Calculated properties

monolayer In2S3 in the α-In2Se3 structure, at -4% biaxial strain, uniform polarization reversal at fixed lattice, starting with the fourfold metal below and sixfold above, s is the path length over all atoms by r2SCAN+rVV10 (remark: not checked against measurements) -> height of the middle anion above the metals' mean at s = 2.12 Å 0.04 Å, height of the middle anion above the metals' mean at s = 2.38 Å 0.00 Å